Simulation summary

crystal	space group	functional	remark	result
CsMnBrCl$_3$	No. 146	r2SCAN+U+rVV10	-	largest atom-resolved magnetic moment 3.81 Bohr magnetons; net magnetization 0.25 T; energetic preference for ferromagnetism over the lowest-lying alternative ordering 26 meV per magnetic atom
Cs2AgCrCl6	P-3m1	r2SCAN+rVV10	-	largest atom-resolved magnetic moment 2.72 Bohr magnetons; net magnetization 0.00 T; energetic preference for ferromagnetism over the lowest-lying alternative ordering -1 meV per magnetic atom
Sr2UTe3	C2/m	DFT (PBE)	-	largest atom-resolved magnetic moment 2.88 Bohr magnetons; net magnetization 0.00 T; magnitude of the spin polarisation P at the Fermi energy 0.0 %; energetic preference for ferromagnetism over the lowest-lying alternative ordering -6 meV per magnetic atom
Tm3In	Pm-3m	DFT (r2SCAN)	4f moments left out	largest atom-resolved magnetic moment 0.32 Bohr magnetons; net magnetization 0.15 T; magnitude of the spin polarisation P at the Fermi energy 48 %; energetic preference for ferromagnetism over the lowest-lying alternative ordering 7.9 meV per magnetic atom